When Sc2Se3 (scandium(III) selenide) (R-3c) is calculated with r2SCAN+rVV10, the calculated band gap is 1.4 eV. In experiments on Sc2Se3 (Fddd), the band gap is 2.13 eV.
We ran r2SCAN+rVV10 on Cs2S4O13 (P-1) and found that its magnetic moment is 0.0 μB/atom.